optPBE-vdW run on Pb2TiS3Se3 (P3m1), lattice fixed to that of Sn2TiS3Se3 finished: electronic density of states near the Fermi level (within about 0.2 eV) = 0.346 states/eV per atom
r²SCAN run on HgMg3Te4 (Amm2) finished: V/N = 34.2 Å3/atom
HSE run on Si6CSn2Ge3 (C2), biaxially strained by +1.6% in the (001) plane finished: calculated bandgap = 0.46 eV
HSE run on In5Al2P4As3 (R3m) finished: calculated smallest direct gap = 1.291 eV
PBE0 run on Li2BaP2 (I4/mmm) finished: calculated smallest direct gap = 1.603 eV
r²SCAN run on InGa3P4 (Amm2) finished: mass per unit volume = 4.306 g cm⁻³, mean nearest-neighbour (NN) spacing = 2.383 Å, cell parameter a = 3.933 Å, cell length b = 7.878 Å, c lattice constant = 11.15 Å, mean bond length between the P site and its 4 nearest neighbours = 2.413 Å
HISS+SOC run on Cd5ZnSeS3Te2 (Cm), biaxially strained by -2% in the (010) plane finished: V/N = 27.1 Å3/atom
mBEEF run on TiAg2Al (Fm-3m) finished: heat of formation = -0.17 eV atom⁻¹
GGA-PBEsol run on Cu4SiP (R-3m) finished: in-plane ρλ product = 7.309 10⁻¹⁶ Ω m², ρ0λ along c = 8.463 10⁻¹⁶ Ω m², Poisson's ratio (Voigt–Reuss–Hill average) = 0.360, isotropic aggregate VP = 5.454 km/s, transverse sound velocity vt of the polycrystalline aggregate = 2.550 km/s, θD from the mean sound velocity = 360.1 K
WC run on NiPtAs2 (P-3m1) finished: electronic density of states near the Fermi level (within about 0.2 eV) = 0.556 states/eV per atom, ⟨vF⟩ = 5.802 10⁵ m/s
r²SCAN run on BaCa2Y (P4/mmm) finished: heat of formation = 0.11 eV atom⁻¹
GGA-PBEsol run on Ti5In (P-62m), biaxially strained by -0.5% in the (0001) plane (remark: without LO-TO splitting) finished: highest Γ-point phonon frequency = 257 cm-1
GGA-PBEsol run on MgRuPdIn (F-43m), biaxially strained by -0.8% in the (111) plane (remark: without LO-TO splitting) finished: highest Γ-point phonon frequency = 288 cm-1
DFT-LDA run on AuAl (Pm-3m), on the lattice of PdAl (remark: without LO-TO splitting) finished: highest Γ-point phonon frequency = 247 cm-1
DFT-LDA run on hcp iron (P63/mmc) finished: electronic density of states near the Fermi level (within about 0.2 eV) = 1.146 states/eV per atom, ⟨vF⟩ = 3.809 10⁵ m/s, Hill shear modulus = 212.3 GPa, Hill-averaged Young's modulus = 530.0 GPa, second-order elastic constant C11 = 634.1 GPa, second-order elastic constant C12 = 214.5 GPa [experiment: Fe (Im-3m): Young's modulus 207 GPa (ingot iron); Fe (bcc, Im-3m): shear modulus 83 GPa]
r²SCAN run on zinc-blende GaN (F-43m) finished: mean high-frequency relative permittivity = 5.504, n_avg (long-wavelength limit, mean over directions) = 2.346, birefringence (ne − no) = 0.000 [experiment: electronic permittivity 5.35 (zinc blende, single crystal, 300 K), refractive index 2.398 (cubic, at 589 nm)]
TPSS run on cobalt monoboride (Pnma) finished: electronic density of states near the Fermi level (within about 0.2 eV) = 0.203 states/eV per atom, energy relative to the Cmcm phase = -24.39 meV per atom
r²SCAN run on WRh2Al (P4/mmm) (remark: without LO-TO splitting) finished: highest Γ-point phonon frequency = 348 cm-1
GGA-PBEsol run on Cu4MnSe4 (I-42m), external pressure of 16 GPa finished: electronic density of states near the Fermi level (within about 0.2 eV) = 0.290 states/eV per atom, spin polarization near EF = 94.93 %, maximum site-projected spin moment = 2.948 Bohr magnetons
r²SCAN run on CoPt2Cu (P4/mmm) (remark: without LO-TO splitting) finished: highest Γ-point phonon frequency = 253 cm-1
GGA-PBEsol run on BaCa3Pb8 (R32) finished: V/N = 36.2 Å3/atom
r²SCAN run on MgZn3S4 (P-43m) finished: cell parameter a = 5.454 Å, mass per unit volume = 3.569 g cm⁻³, mean nearest-neighbour (NN) spacing = 2.353 Å, minimum first-shell coordination distance d_min of S = 2.343 Å, longest S–X distance (X = first-shell neighbor) = 2.419 Å
SOGGA run on LaScNi2Sn2 (P-3m1) finished: heat of formation = -0.72 eV atom⁻¹
GGA-PBEsol run on Mg2AgZn2Hg (C2/m), biaxially strained by +0.75% in the (001) plane finished: longest Mg–X distance (X = first-shell neighbor) = 3.316 Å, out-of-plane strain ε⊥ for the (001) orientation = -0.497 %
PET-OMat-S (machine-learned potential) run on CsSiS3 (P-1), uniaxially strained by -1.5% along [100] finished: V/N = 29.2 Å3/atom
GGA-PBEsol run on HfNb3N4 (Pmm2) finished: bulk resistivity at room temperature = 29.6 micro-ohm cm
r²SCAN run on In4AlP5 (I-4) finished: cell parameter a = 9.191 Å, c lattice constant = 5.818 Å, mass per unit volume = 4.332 g cm⁻³, mean nearest-neighbour (NN) spacing = 2.462 Å
SevenNet-0 (machine-learned potential) run on In4As3N (Pm-3m) (remark: doubtful: the cell and its end members may not have kept one structure) finished: E_mix (ref. InN and InAs, both Fm-3m) = 292.1 meV per atom
DFT-LDA run on GaBiS4 (Cmmm) (remark: without LO-TO splitting) finished: highest Γ-point phonon frequency = 299 cm-1
AM05 run on BaNiCu2 (R3m) finished: V/N = 20.0 Å3/atom
GGA-PBEsol run on Li3SbS4 (P-43m), -0.5% biaxial strain in the (001) plane finished: strain energy = 0.123 meV per atom, average of the two in-plane principal stresses (tension taken as positive) = -0.187 GPa
r²SCAN run on Si2GeSn (Pmm2) finished: cell parameter a = 4.051 Å, cell length b = 4.078 Å, c lattice constant = 11.64 Å, mass per unit volume = 4.276 g cm⁻³, mean nearest-neighbour (NN) spacing = 2.456 Å